Crystal, Space group, Case, Method, Remark, Result
monoclinic HfO2, P21/c, "N_i defect, charge 0, spin 1/2, about C1 symmetry, nucleus: O with 3 Hf at 2.04 to 2.16 Å, 2.5 Å from the atom with the most spin", DFT-HSE06, -, ¹⁷O principal hyperfine coupling constant (smallest in magnitude) -5.90 MHz; intermediate-magnitude principal value of the ¹⁷O hyperfine tensor -6.15 MHz; principal component of A(¹⁷O) with the largest absolute value -33.1 MHz; core-polarization contribution to the ¹⁷O isotropic hyperfine coupling constant 7.34 MHz
the gas-phase reaction Hf(OiPr)4 → Hf(OH)(OiPr)3 + propene, -, -, ωB97M-V//PBE0-D3(BJ), not checked against measurements, "reaction enthalpy change, ΔH_rxn (298 K) 66.9 kJ mol⁻¹; ΔrG (298 K, 1 bar) 9 kJ mol⁻¹; ΔrG (500 K, 1 bar) -32 kJ mol⁻¹; ΔrG (700 K, 1 bar) -74 kJ mol⁻¹"
gaseous ZnEt(OiPr), -, name: ethyl(isopropoxo)zinc, ωB97M-V without VV10//ωB97X-D3(BJ), not checked against measurements, mean electronic polarisability at zero frequency 13.8 Å³
CsCl-type YAl, -, structure optimized with r2SCAN, DFT-r2SCAN, -, areal ballistic conductance for transport normal to the (001) plane 0.322 ×10¹⁵ S/m²; areal ballistic conductance for transport normal to the (110) plane 0.330 ×10¹⁵ S/m²; areal ballistic conductance for transport normal to the (111) plane 0.327 ×10¹⁵ S/m²
a 4-atom W cluster on α-cristobalite SiO2(101) with 4.9 single silanols per nm², -, "lowest form found, unreacted with the surface", r²SCAN+rVV10, this method missed its lab check; may include a change of the surface itself; rests on an intact structure that is metastable against reacting with the surface, "island binding energy per atom with respect to well-separated adatoms (> 0 if bound) 3.72 eV; binding energy of one atom to the rest of the adsorbed cluster, relative to an isolated adatom (positive if bound) 5.68 eV; excess energy per atom relative to the bulk metal 4.39 eV; cluster binding energy per atom with respect to atoms in vacuum (> 0 if bound) 3.96 eV; E_2 + E_2 − EN (adsorbed clusters, N the total number of atoms) 5.67 eV"
β-Si3N4, P63/m, "Sn on Si's site, charge -1, spin 1/2, about Cs symmetry, nucleus: Si with 4 N at 1.71 to 1.73 Å, 5.88 Å from the atom with the most spin, mean of 2 alike", DFT-HSE06, this charge is never the stable one, integrated spin magnetization in the atom's Voronoi volume 0.002 electrons; atomic s spin population ρs (PAW sphere) 0.001 electrons; Np↑ − Np↓ in the atom's PAW sphere 0.001 electrons
Zr at the Σ17 (530)[001] STGB in bcc Mo, -, "X_Mo substitutional at the GB, distance to GB plane 2.6 Å, one X atom per 0.87 nm²", DFT-r2SCAN, this method missed its lab check, segregation energy from substitutional solution in bulk molybdenum (negative when the solute is bound) 0.17 eV
sublimation 1/3 Al3(C4H9O)3Cl6(s) → AlC4Cl2H9O(g) (C4H9O has SMILES CCCC[O-]), -, "P-1 molecular crystal, primitive cell of 4 formula units, disorder represented by an ordered model", r²SCAN+rVV10//rev-vdW-DF2, the same calculation in rev-vdW-DF2 missed its lab check on differences between like compounds, "ΔE_sub (static, no vibrations) 230.2 kJ mol⁻¹; enthalpy of sublimation at 298 K, estimated as the static sublimation energy minus 2RT 225.2 kJ mol⁻¹"